Crystal & Case & Functional & Remark & Area share of the (10-10) faces [%] & Area share of the (0001) faces [%] & Area share of the (11-20) faces [%] \\
\hline
the Wulff shape of wurtzite (P63mc) GaN & with water at a chemical potential of -1.0 eV from a free molecule's energy at 0 K, built from the faces (0001), (10-10), (11-20) & r2SCAN+rVV10 & not checked against measurements & 17 & 20 & 63 \\